First-principles data

plutonium trichloride (P6₃/m), +4.5% biaxial strain in the (0001) plane by PET-OMat-S (machine-learned potential) -> energy relative to the unstrained cell 8.848 meV/atom, mean in-plane stress, positive in tension 0.914 GPa
AgAuCl₆ (R3̄), -0.5% biaxial strain in the (0001) plane by N12 (remark: without LO-TO splitting) -> top optical phonon 297 cm⁻¹
NbZrCN (P4/mmm) by WC -> density of states within about 0.2 eV of the Fermi level 0.361 states/eV per atom, mean Fermi velocity 7.825 10⁵ m/s
YLiSe₂ (R3̄m) by r2SCAN -> volume 23.1 Å³ per atom
Zr4SnC2Se (P-6m2) by MACE-MPA-0 (machine-learned potential) -> shear modulus (Hill average) 88.58 GPa, Young's modulus (Hill average) 221.2 GPa, elastic constant C11 255.8 GPa, elastic constant C12 84.15 GPa, elastic constant C13 93.67 GPa, elastic constant C33 266.7 GPa
CuPt-ordered GaAs₀.₅Sb₀.₅ (R3m), +3% biaxial strain in the (0001) plane by PBEsol -> calculated band gap 0.00 eV [experiment: unstrained GaAs0.5Sb0.5 (alloy, F-43m): band gap = 0.81 eV]
Al₂CsKSi₂ (P4mm) by MACE-MPA-0 (machine-learned potential) -> shear modulus (Hill average) 11.16 GPa, Young's modulus (Hill average) 27.38 GPa, elastic constant C11 50.19 GPa, elastic constant C12 11.90 GPa, elastic constant C13 11.61 GPa, elastic constant C33 13.14 GPa
Ta₂ZrNbSi₂ (I4mm) by PBEsol (remark: without LO-TO splitting) -> top optical phonon 398 cm⁻¹
Zn₂GaGe (R3m), on the lattice of GaAl2Ge by r2SCAN -> density of states within about 0.2 eV of the Fermi level 0.385 states/eV per atom, mean Fermi velocity 10.98 10⁵ m/s, Drude plasma energy (mean over directions) 8.657 eV, Drude plasma energy (in the basal plane) 7.947 eV, Drude plasma energy (along c) 9.926 eV, resistivity times mean free path, ρλ (mean over directions) 8.001 10⁻¹⁶ Ω m²
Rh₂TiV₃ (P4mm) by r2SCAN -> volume 13.8 Å³ per atom
ordered Sr₀.₅Ca₀.₅Br (R3̄m) by HSE06 -> volume 43.9 Å³ per atom
YInNa₂IBr₅ (P1), on the lattice of Na2InSbIBr5 by PBEsol -> static permittivity 10.0
RhCaN (P4₂/mmc) by r2SCAN+SOC -> energy of formation -0.72 eV per atom
SrMg2Y (P4/mmm) by vdW-DF3-opt2 (remark: without LO-TO splitting) -> top optical phonon 199 cm⁻¹
CsSbTe₂ (R3m) by PBEsol (remark: doubtful) -> mean electronic relative permittivity 13.01, long-wavelength refractive index (mean over directions) 3.607
rock-salt scandium nitride (Fm3̄m) by optB88-vdW -> density of states within about 0.2 eV of the Fermi level 0.019 states/eV per atom